MACE-MPA-0 (machine-learned potential) gives D022 TaAl₃ (I4/mmm) a compression modulus of 161 GPa. PBEsol gives Pb₃SnSe₄ (Cmmm) a compression modulus of 54 GPa. revPBE gives Au₃PdSn₄ (P3̄m1) a compression modulus of 69 GPa. PBEsol gives Ga₄P₃As (Cm) a compression modulus of 81 GPa.